Formula; Space group; Case; Functional; Remark; Result
SiO2; Ima2; +1% biaxial strain in the (001) plane; WC; doubtful; orientationally averaged effective hole mass (harmonic average) 3.485 m0
PdNiGeSi; P4mm; -1.6% biaxial strain in the (100) plane; PBE; -; cell volume per atom 14.0 Å3/atom
Ta7ZrC8; I4/mmm; -; MACE-MPA-0 (machine-learned potential); -; elastic constant C44 190.7 GPa
Co2Pt3PdSi3; Amm2; -; PBEsol; -; E_form -0.50 eV atom⁻¹
Fe3PtNi2; P4/mmm; -; PBEsol; -; magnetic moment per atom 1.64 μB per atom
P4O3S3; C2; -; MACE-MPA-0+D3(BJ) (machine-learned potential); -; lowest ω_opt(Γ) (< 0 if imaginary) 25.98 1/cm
MoS2; -; sheet, -0.5% uniaxial strain along a shortest lattice vector; PBE; -; electron band mass 0.46 m0
Cs2ClBr; P4/mmm; -1.5% biaxial strain in the (001) plane; HSE06; -; calculated energy gap 6.27 eV
Pb4C3Ge; R3m; -; rVV10; -; cell volume per atom 22.9 Å3/atom
tungsten telluride; -; two-dimensional crystal, fixed SnTe2 cell; MS2; doubtful; electron work function 5.01 eV
ordered Sc0.5Ga0.5N; P4/mmm; fixed ScInN2 cell; PBEsol; doubtful; mean density of states in a window of roughly ±0.2 eV centred on EF 0.073 states/eV per atom
Ir2MoWO8; Pmmm; -; PBEsol; -; mean density of states in a window of roughly ±0.4 eV centred on EF 0.371 states/eV per atom
Pb5C3Ge2; P3m1; -; PBEsol; -; "theoretical density 8.954 g/cm^3; average nearest-neighbor distance 2.448 Å; lattice constant a 3.685 Å; cell parameter along the c axis 19.19 Å; average first-shell bond length around the Pb site 2.458 Å"
TiHfSr2O6; Fm-3m; -; PBE; -; cell volume per atom 13.3 Å3/atom
Ni5PtMn6; P2/m; -; PET-OMat-S (machine-learned potential); -; E_form -0.11 eV atom⁻¹
NbZrSr2O6; Amm2; under 2 GPa pressure; PBEsol; -; "lattice constant a 8.125 Å; lattice parameter b 5.743 Å; cell parameter along the c axis 5.743 Å; theoretical density 5.642 g/cm^3; average nearest-neighbor distance 2.182 Å; mean Nb-site bond distance (CN = 6) 2.016 Å"